Simulation summary

Crystal; Symmetry; Case; Method; Remark; Result
AuCd2InS4; I-42m; -; DFT-PBEsol; -; "calculated density 5.707 g/cc; ⟨dNN⟩ 2.492 Å; a-axis lattice constant 5.798 Å; cell parameter along the c axis 11.51 Å; Au-site bond length averaged over the 4 nearest neighbours 2.482 Å"
Co3Pd5; P4/mmm, No. 123; -; DFT-PBEsol; -; "calculated density 11.18 g/cc; ⟨dNN⟩ 2.579 Å; a-axis lattice constant 2.669 Å; cell parameter along the c axis 14.78 Å; Pd-site bond length averaged over the 12 nearest neighbours 2.673 Å"
Au8Ag2InGa; P2/m; -; DFT-PBEsol; -; "calculated density 15.97 g/cc; ⟨dNN⟩ 2.817 Å"
ScSn2N3; P-3m1, No. 164; -; DFT-r2SCAN; -; "calculated density 6.784 g/cc; ⟨dNN⟩ 2.339 Å; a-axis lattice constant 3.324 Å; cell parameter along the c axis 8.296 Å; Sn-site bond length averaged over the 6 nearest neighbours 2.408 Å"
Y6MoO12; R-3, No. 148; -; DFT-HSE06; -; "calculated density 5.364 g/cc; ⟨dNN⟩ 2.083 Å; a-axis lattice constant 9.727 Å; cell parameter along the c axis 9.310 Å; Y-site bond length averaged over the 6 nearest neighbours 2.288 Å"
ordered Ba0.25Ca0.75O; Pm-3m, No. 221; -; DFT-HSE06; -; "calculated density 4.150 g/cc; ⟨dNN⟩ 2.524 Å; a-axis lattice constant 5.049 Å; Ba-site bond length averaged over the 6 nearest neighbours 2.524 Å"
YNi2TaO6; R3, No. 146; -; DFT-HSE06; -; "calculated density 7.011 g/cc; ⟨dNN⟩ 2.010 Å; a-axis lattice constant 5.260 Å; cell parameter along the c axis 14.33 Å; Y-site bond length averaged over the 6 nearest neighbours 2.267 Å"
Cs3KRb2O6; Imm2, No. 44; -; DFT-PBEsol; -; "calculated density 4.191 g/cc; ⟨dNN⟩ 2.152 Å; a-axis lattice constant 6.204 Å; b 12.52 Å; cell parameter along the c axis 7.191 Å; mean radius of the first coordination shell around the oxygen site 1.490 Å"
Ca2NdRuO6; Fm-3m; -; DFT-PBEsol; doubtful; "calculated density 5.196 g/cc; ⟨dNN⟩ 2.140 Å; a-axis lattice constant 8.137 Å; Ca-site bond length averaged over the 12 nearest neighbours 2.879 Å"
V6WPd; Pmmm; -; DFT-r2SCAN; -; "calculated density 9.040 g/cc; ⟨dNN⟩ 2.581 Å"
ordered Ta1.5Nb0.5Mo; I4/mmm, No. 139; 56% unlike-species pairs, I4/mmm ordering; DFT-r2SCAN; -; "calculated density 13.38 g/cc; ⟨dNN⟩ 2.794 Å; a-axis lattice constant 4.590 Å; cell parameter along the c axis 19.50 Å"
MoAu; Pm-3m, No. 221; -; DFT-PBEsol; -; "calculated density 14.90 g/cc; ⟨dNN⟩ 2.768 Å; a-axis lattice constant 3.196 Å; Mo-site bond length averaged over the 8 nearest neighbours 2.768 Å"
CsScSSe; R3m, No. 160; -; DFT-HSE06; -; "calculated density 4.362 g/cc; ⟨dNN⟩ 2.870 Å; a-axis lattice constant 3.961 Å; cell parameter along the c axis 24.28 Å; Cs-site bond length averaged over the 6 nearest neighbours 3.485 Å"
Ti2V2C3; R3m, No. 160; -; DFT-PBEsol; -; "calculated density 5.340 g/cc; ⟨dNN⟩ 2.039 Å; a-axis lattice constant 2.988 Å; cell parameter along the c axis 28.19 Å; mean radius of the first coordination shell around the vanadium site 2.045 Å"
Pd3In2; P-3m1; -; DFT-r2SCAN; -; "calculated density 9.624 g/cc; ⟨dNN⟩ 2.713 Å; a-axis lattice constant 4.468 Å; cell parameter along the c axis 5.479 Å; mean radius of the first coordination shell around the palladium site 2.739 Å"
Rb2AgCl; Cmcm, No. 63; -; DFT-PBEsol; -; "calculated density 3.484 g/cc; ⟨dNN⟩ 3.109 Å; a-axis lattice constant 4.754 Å; b 26.72 Å; cell parameter along the c axis 4.717 Å; mean radius of the first coordination shell around the rubidium site 3.425 Å"